Calculated properties

| Compound | Space group | Functional | Remark | Energy of mixing from Cs4TlCl5 and Cs4TlI5 in the I4 structure [meV/atom] |
|---|---|---|---|---|
| Cs4TlI3Cl2 | #1 | optB88-vdW | doubtful: it includes the strain energy of another functional's geometry | 17.27 |
| Cs4TlI4Cl | #79 | optB88-vdW | doubtful: it includes the strain energy of another functional's geometry | 6.702 |